{"compound": "tetragonal sodium indium oxide Na5InO4", "space_group": "P-42m, no. 111", "method": "hybrid DFT (HSE06)", "calculated energy gap [eV]": 3.0}
{"compound": "rutile tin dioxide", "space_group": "P4_2/mnm, no. 136", "method": "hybrid DFT (HSE06)", "calculated energy gap [eV]": 2.9, "lab value": "band gap = 3.5 eV (n-type electrode)"}
{"compound": "tetragonal lead thorium oxide Pb2Th5O12", "space_group": "I4/mmm, no. 139", "method": "DD-r²SCANH with spin-orbit coupling", "calculated energy gap [eV]": 4.1}
{"compound": "rhombohedral tin telluride", "space_group": "R3m, no. 160", "method": "hybrid DFT (HSE06)", "calculated energy gap [eV]": 0.3, "lab value": "SnTe (Fm-3m): band gap = 0.18 eV"}